(100) surface of β-ZrF4 with one ZrF4 unit added, reaction Zr* + 4 F* + 4 H2O(g) → Zr(OH)4(g) + 4 HF(g) at the added Zr atom (originally bonded to 6 F), 1.54 nm² cell / RPBE//r²SCAN+rVV10 (remark: r2SCAN+rVV10 missed its lab check on which materials etch) / overall reaction energy, normalised to the number of atoms removed 2.29 eV
fluorinated alpha-Al2O3(0001), 15.3 F/nm², reaction Al* + 3 F* + 3 Hdmae(g) → Al vacancy + Al(dmae)3(g) + 3 HF(g) (dmae = 2-dimethylaminoethoxide) at a top Al atom (originally bonded to 3 O and 3 F), 1.37 nm² cell / RPBE//r²SCAN+rVV10 (remark: r2SCAN+rVV10 missed its lab check on which materials etch) / overall reaction energy, normalised to the number of atoms removed 3.40 eV